| Compound | Space group | System | Theory | Remark | Result |
|---|---|---|---|---|---|
| ZrSi2-type LuGe2 | - | - | TASK | not checked against measurements | SF, summed over both spins 23.9 Å⁻²; average Fermi velocity 9.60 ×10⁵ m/s; electronic density of states at the Fermi energy, N(EF) 0.357 states/(eV atom) |
| Ag | Fm-3m | Cu migration by the vacancy mechanism, path: the lowest for long-range travel, on Ag's site, paired with a vacancy of Ag | r2SCAN | - | activation energy for migration 0.62 eV |
| fluorine-doped silicate glass (SiOF) with 7 at% F (Si36F8O68 supercell) | - | reaction Si-O + H2O → Si-OH + H-O of one molecule with one Si-O bond, at one typical 1.62 Å bond of the attacked SiO4 unit, leaving O shared by 2 Si with a bond angle of 150°, product-state values | r²SCAN+rVV10 | the glass is a bond-switching model | r(Si_attacked–O_leaving) 3.30 Å; separation between the Si under attack and the incoming molecule's O 1.64 Å; separation of the migrating hydrogen from the molecule-derived oxygen 1.64 Å; separation between the departing oxygen and the hydrogen being transferred 0.98 Å |
| wurtzite AlN | P63mc | Ru on Al's site, net spin 2 μB at charge -1 and 3 μB at charge -2 | HSE06 | the spin is unsure; a lower electronic state was found; the carrier changes its orbital on the way; such barriers missed their lab check, and real ones can be far lower | ΔEb for electron capture, q = -1 (classical, from potential energy curves along the configuration coordinate) 0.02 eV; Marcus electron-capture barrier, q = -1 0.02 eV; activation barrier for capture of a hole at charge -2, Marcus model 2.43 eV |
| amorphous HfO2 with 6.7 OH/nm² | - | reaction [C6H6N]* + MoO2Cl2 → Cl* + [C6H6N]MoO2Cl at a full inhibitor layer of aniline (bound by aniline + OH* → C6H6N* + H2O; 4.2 per nm²), lateral cell area 1.19 nm², under 10 Pa of gas | transition-state theory on optB88-vdW//r²SCAN+rVV10 | not checked against measurements; an unconfirmed saddle; in the adsorbed product the ligand only bridges to the surface; one patch of a glass that a learned potential made; with estimated vibrations | log₁₀ of the net reaction rate per surface site (s⁻¹) at 250 °C, side reactions ignored -4.5; log₁₀ of the net reaction rate per surface site (s⁻¹) at 400 °C, side reactions ignored -3.9; log₁₀ of the net reaction rate per surface site (s⁻¹) at 550 °C, side reactions ignored -3.5 |
| gaseous PH2(NH2) | - | name: aminophosphine | r²SCAN-D4//ωB97X-D3(BJ) | not checked against measurements | IP_vert 9.65 eV; ionization energy (adiabatic) 8.30 eV |
| SiO2(0001) (α-quartz, 9.7 geminal silanols per nm² as prepared) after adsorption of HF to a coverage of 4.2 per nm² | - | periodic surface cell, 1.44 nm² in area | r²SCAN+rVV10 | a rebuilt layer, which a real surface needn't reach; from a provisional projection | mean ICOHP per H-O bond, added H with 1 O neighbors -9.25 eV; mean H-O bond order (ICOBI) for added H bonded to 1 O 0.78 |
| clean molybdenum (110) surface | - | ordered monolayer of the carboxylic acid C12H24O2 (R-COOH → RCOO* + ½ H2, R = undecyl), molecules packed at 4.77 per nm², 1 to a cell | rev-vdW-DF2 | not checked against measurements | bare-substrate work function 4.83 eV |
| S guest atoms at the symmetric (10-11)[1-210] tilt boundary of hcp Ru | - | dopant on Ru site, 2.53 dopant atoms/nm² | r2SCAN | - | closest S-Ru approach 2.41 Å; Bader charge of the S solute -0.61 e; dilation normal to the GB plane relative to the clean GB -0.05 Å |
| pristine Co(0001) | - | reaction Ru(EtCp)(NC4H4) → C11H12NRu* + H* (by C-H scission; Ru(EtCp)(NC4H4) = (ethylcyclopentadienyl)(pyrrolyl)ruthenium), lateral cell area 0.84 nm², under 10 Pa of gas | transition-state theory on optB88-vdW//r²SCAN+rVV10 | r2SCAN+rVV10 missed its lab check on sticking probabilities; a higher saddle may lie on the way; assumes that the H is carried off; crowded by its periodic images; the adsorbed molecule has a nearly broken bond; with estimated vibrations | log₁₀ of the net reaction rate per surface site (s⁻¹) at 150 °C, side reactions ignored -2.3; log₁₀ of the net reaction rate per surface site (s⁻¹) at 250 °C, side reactions ignored 0.7; log₁₀ of the net reaction rate per surface site (s⁻¹) at 350 °C, side reactions ignored 2.8; log₁₀ of the net reaction rate per surface site (s⁻¹) at 450 °C, side reactions ignored 3.9 |
| β-carborundum | - | Y on the C site, optimal growth conditions for doping, Y at -1.62 eV and C at -0.4 eV on a chemical-potential scale where the pure elements are 0 | r²SCAN with HSE06 band edges | not converged with the cell's size; an unsure finite-size correction; not checked against measurements | E_form at the VBM (q = +4) 6.48 eV; E_form at the VBM (q = +3) 6.84 eV |
| diamond cubic elemental silicon | Fd-3m, cubic | substitutional N, ground-state configuration in each charge state | DD-r²SCAN | - | charge-state +1 relaxation volume, Fermi level pinned to the valence band edge -25.8 Å3; relaxation volume in charge state +1 with the Fermi level at the conduction band minimum -28.5 Å3; strain derivative of the defect formation energy, dE_f/dε, for biaxial tension in the (001) plane, q = +1, EF at the VBM 201 meV/%; dE_f/dε (uniaxial stress ∥ [110], tensile ε > 0, q = +1, EF = E_VBM) 94 meV/% |
| WSe2–MoSe2 bilayer stacked AbA–CbC with the upper MoSe2 layer rotated in plane by 180° | - | stacking listed bottom to top, anions in uppercase, strained to a common in-plane lattice constant, symmetric dual-gate doping, electronic temperature 300 K, fixed atomic positions | r²SCAN+rVV10 | not checked against measurements | electronic free energy relative to AbA BaB stacking with 3×10¹³ holes per cm² 22.08 meV per unit cell; electronic free energy relative to AbA BaB stacking with 1×10¹³ holes per cm² 21.73 meV per unit cell; electronic free energy relative to AbA BaB stacking with 0.3×10¹³ holes per cm² 21.56 meV per unit cell; electronic free energy relative to AbA BaB stacking with no carriers 21.47 meV per unit cell; electronic free energy relative to AbA BaB stacking with 0.3×10¹³ electrons per cm² 21.47 meV per unit cell; electronic free energy relative to AbA BaB stacking with 1×10¹³ electrons per cm² 21.52 meV per unit cell |
| reaction of adsorbed Ti(NH3)F3 to give adsorbed Ti(NH2)(HF)F2 on a slab of TiN(100) terminated by N/Ti | - | - | r²SCAN+rVV10//rev-vdW-DF2 | this method puts whole depositions too far uphill | energy of reaction with all species adsorbed separately 1.44 eV |
| the gas-phase dissociative electron attachment e⁻ + guan → (CH3)2NC(N)NCH(CH3)2⁻ + iPr | - | parent molecule: the neutral radical of the N,N'-diisopropyl-2-dimethylamidoguanidinato ligand | PBE0-D3(BJ)//ωB97X-D3(BJ) | not checked against measurements | thermochemical threshold Eth(0 K) 1.14 eV |
| gaseous SiCl2(PMe3) | - | name: dichloro(trimethylphosphine)silicon | r²SCAN-D4//ωB97X-D3(BJ) | not checked against measurements | IP_vert 7.52 eV; ionization energy (adiabatic) 6.81 eV; adiabatic electron affinity (EA_a) 0.29 eV; anion VDE 2.21 eV |
| conversion of adsorbed CH3C(O)CHCHCHC and adsorbed oxygen into adsorbed CH2C(O)CHCHCHC and adsorbed OH on Rh(211) | - | - | rev-vdW-DF2 | the barrier may be too low, as DFT didn't follow the whole path | C–H distance in the transition state, breaking bond 1.44 Å; length of the forming H-O bond in the transition state 1.19 Å; rigid-slab imaginary frequency at the first-order saddle point, given as a positive number 1157 cm^-1; q_ads(TS), net Bader charge -1.34 e; zero-point energy correction to the forward activation energy -0.14 eV |
| amorphous In-Zn-O with In:Zn = 1:1 | - | O atom (bonded to 3 In and 1 Zn; 3.20 Å from the defect) at interstitial H (charge +1; as a hydroxyl; nearest metals In at 2.6 Å, In at 2.6 Å, In at 2.7 Å, In at 2.8 Å and In at 2.8 Å) | r2SCAN | not checked against measurements; a learned potential made the glass; includes a lasting rearrangement of the glass; without the cell's charged background, about 0.2 eV higher per unit of positive charge; with the core hole its sign may differ | initial-state oxygen 1s core-electron binding energy minus its mean value in the film without defects -0.09 eV; O 1s binding energy shift in the initial-state approximation, relative to the same atom without the defect -0.08 eV |
| MoCl5 adsorbed on bare α-MoO3(010) | - | coverage 0.77 per nm², intact | r²SCAN+rVV10 | the gap nearly closes, so it's sensitive to the cell and method | net QTAIM charge of the adsorbate 0.17 e; change in vacuum level on adsorption 0.08 eV; modulus of the adsorbate's Hirshfeld-projected spin magnetic moment 0.77 Bohr magnetons |
| low-density amorphous InGaZnO4 (5.24 g/cm³) | - | In atom (neighbours O at 2.07, 2.13, 2.15, 2.16 and 2.21 Å; nearest metal Ga at 3.18 Å; 4.75 Å from the defect) at an O vacancy (charge +1; the missing O was bonded to 2 Ga and 1 Zn; nearest metals Ga at 1.8 Å, Ga at 1.8 Å, Zn at 2.1 Å, Zn at 2.9 Å and Zn at 3.6 Å) | r2SCAN | a learned potential made the glass; the structure isn't a minimum in HSE06; this form is never the stable one in HSE06 | Ns↑ − Ns↓ in the atom's PAW sphere 0.002 electrons; spin-up minus spin-down p occupancy of the atom's PAW sphere 0.001 electrons; l = 2 spin population in the atom's PAW augmentation sphere 0.000 electrons |
| Ti on S's site in free-standing monolayer 2H-MoS2 | - | - | r²SCAN+rVV10 | such values missed their lab check | (+/0) level relative to the valence band maximum 0.25 eV; (+/0) level's depth below the conduction band minimum 1.51 eV; defect level ε(+1/0) with respect to the vacuum level -5.91 eV; (0/-) level relative to the valence band maximum 1.97 eV; (0/-) level's depth below the conduction band minimum -0.20 eV; defect level ε(0/-1) with respect to the vacuum level -4.19 eV |
| the gas-phase dissociative electron attachment e⁻ + ZnMe(NHMe) → ZnMe + NHMe⁻ | - | - | r²SCAN-D4//ωB97X-D3(BJ) | not checked against measurements | thermochemical threshold Eth(0 K) 2.78 eV |
| gas-phase reaction AlHI2 → AlHI + I | - | - | CCSD(T)//PBE0-D3(BJ) | not checked against measurements | ΔrH(298 K) 338.3 kJ/mol |
| amorphous phase of In-Ga-Zn-O with 1:4:1 cation stoichiometry | - | O atom (bonded to 1 In and 2 Ga; 3.08 Å from the defect) at interstitial H (charge +1; as a hydroxyl; nearest metals Ga at 2.3 Å, Zn at 2.5 Å, Ga at 2.5 Å, Ga at 2.5 Å and Zn at 2.8 Å) | HSE06 on r²SCAN geometries | such values missed their lab check; a learned potential made the glass | ¹⁷O NMR quadrupolar coupling parameter C_Q 5.41 MHz |